Simulation summary

Crystal & System & Method & Remark & Result \\
\hline
Ta in place of one Ni atom 4.4 Å below the Ni-terminated δ-Ni2Si(100) surface & axes b < a < c & BEEF-vdW on rescaled rev-vdW-DF2 geometries & the same calculation in rev-vdW-DF2 missed its lab check on pure metals; the clean slab may be magnetic; run without spin, though it may be magnetic & Ta-on-Ni substitutional formation energy E$_{form}$ with chemical potentials from the elemental solids (Ni ferromagnetic) 0.97 eV \\
Mg in place of one Ru atom in the top plane of the Ru(0001) surface & - & RPBE on rescaled rev-vdW-DF2 geometries & the same calculation in rev-vdW-DF2 missed its lab check on pure metals & E$_f$(Mg_Ru) with respect to solid Mg and Ru -0.89 eV; E$_{seg}$ (vs. equivalent site 4.2 Å deep, negative when this site is preferred) -1.50 eV \\
Al in place of one Ir atom 2.3 Å below the Al/Ir-terminated IrAl(110) surface & - & BEEF-vdW on rescaled rev-vdW-DF2 geometries & the same calculation in rev-vdW-DF2 missed its lab check on pure metals & E$_f$(Al_Ir) with respect to solid Al and Ir 1.21 eV; E$_{seg}$ (vs. equivalent site 4.4 Å deep, negative when this site is preferred) -0.69 eV \\
Mg in place of one Si atom 4.2 Å below the Si-terminated TaSi2(10-12) surface & - & BEEF-vdW on rescaled rev-vdW-DF2 geometries & the same calculation in rev-vdW-DF2 missed its lab check on pure metals & E$_f$(Mg_Si) with respect to solid Mg and Si 1.60 eV \\
Al-terminated Al$_3$Ti(110) surface with one Al atom at 4.0 Å depth replaced by As & - & r²SCAN+rVV10 on rescaled rev-vdW-DF2 geometries & the same calculation in rev-vdW-DF2 missed its lab check on pure metals & ΔE$_{sub}$ (As from AsH$_3$(g) − 3/2 H$_2$(g), Al to Al(s)) -1.02 eV \\
single Ir-for-W substitution in the uppermost atomic plane of W(110) & - & RPBE on rescaled rev-vdW-DF2 geometries & the same calculation in rev-vdW-DF2 missed its lab check on pure metals & E$_f$(Ir_W) with respect to solid Ir and W -0.62 eV; E$_{seg}$ (vs. equivalent site 4.4 Å deep, negative when this site is preferred) -1.31 eV \\
one Cl atom filling a single Sc vacancy 2.6 Å beneath the Al/Sc-terminated (111) facet of Al$_3$Sc & Cl relaxes off the site & r²SCAN+rVV10 on rescaled rev-vdW-DF2 geometries & the same calculation in rev-vdW-DF2 missed its lab check on pure metals & incorporation energy of Cl in place of Sc (Cl supplied by gaseous HCl minus ½ H$_2$, displaced atom going to crystalline Sc) 3.43 eV; E$_{seg}$ (vs. equivalent site 4.9 Å deep, negative when this site is preferred) -1.23 eV \\
F in place of one N atom 4.8 Å below the N-terminated ε-TaN(10-11) surface & - & RPBE on rescaled rev-vdW-DF2 geometries & the same calculation in rev-vdW-DF2 missed its lab check on pure metals & substitution energy (F taken from gaseous HF minus ½ H2, N returned to gaseous NH3 minus 3/2 H2) 3.55 eV \\
one As atom filling a single Si vacancy 1.6 Å beneath the Ni/Si-terminated (010) facet of NiSi & axes b < a < c & RPBE on rescaled rev-vdW-DF2 geometries & the same calculation in rev-vdW-DF2 missed its lab check on pure metals; metastable, as a structure with a displaced host atom lies lower & ΔE$_{sub}$ (As from AsH$_3$(g) − 3/2 H$_2$(g), Si to Si(s)) 0.35 eV; E$_{seg}$ (vs. equivalent site 5.0 Å deep, negative when this site is preferred) -0.01 eV \\
Si-terminated NiSi$_2$(111) surface with one Si atom at 1.4 Å depth replaced by Ru & - & RPBE on rescaled rev-vdW-DF2 geometries & the same calculation in rev-vdW-DF2 missed its lab check on pure metals & E$_f$(Ru_Si) with respect to solid Ru and Si 0.54 eV; E$_{seg}$ (vs. equivalent site 4.6 Å deep, negative when this site is preferred) 0.49 eV \\
Ru in place of one N atom in the top plane of the TiN(100) surface & Ru relaxes off the site & rev-vdW-DF2 & this method missed its lab check on pure metals & substitution energy (Ru taken from solid Ru, N returned to gaseous NH3 minus 3/2 H2) 3.47 eV; E$_{seg}$ (vs. equivalent site 4.3 Å deep, negative when this site is preferred) -4.13 eV \\
Si-terminated CoSi$_2$(111) surface with one Si atom at 1.5 Å depth replaced by As & - & r²SCAN+rVV10 on rescaled rev-vdW-DF2 geometries & the same calculation in rev-vdW-DF2 missed its lab check on pure metals; the thin clean slab is slightly more stable with its upper planes slid & ΔE$_{sub}$ (As from AsH$_3$(g) − 3/2 H$_2$(g), Si to Si(s)) 0.09 eV; E$_{seg}$ (vs. equivalent site 6.1 Å deep, negative when this site is preferred) -0.02 eV \\
Al on Ru's site in amorphous Ru72B28 & mean over sites & PBEsol on r²SCAN geometries & not checked against measurements; a learned potential made the glass & energy of substitution with Al and Ru chemical potentials taken from the bulk elements -1.08 eV \\
substitutional Zn at the Ta site 4.0 Å below the Al-terminated Al$_3$Ta(110) surface & - & rev-vdW-DF2 & this method missed its lab check on pure metals & E$_f$(Zn_Ta) with respect to solid Zn and Ta 1.78 eV \\
B in place of one Si atom 5.4 Å below the Si-terminated C49-TiSi2(021) surface & axes a < c < b & rev-vdW-DF2 & this method missed its lab check on pure metals; the real surface would probably be partly covered by its own adatoms & ΔE$_{sub}$ (B from BH$_3$(g) − 3/2 H$_2$(g), Si to Si(s)) -0.54 eV \\
Cu in place of one W atom 3.1 Å below the Si-terminated tetragonal WSi2(112) surface & - & r²SCAN+rVV10 on rescaled rev-vdW-DF2 geometries & the same calculation in rev-vdW-DF2 missed its lab check on pure metals & E$_f$(Cu_W) with respect to solid Cu and W 2.11 eV; E$_{seg}$ (vs. equivalent site 5.1 Å deep, negative when this site is preferred) -0.51 eV \\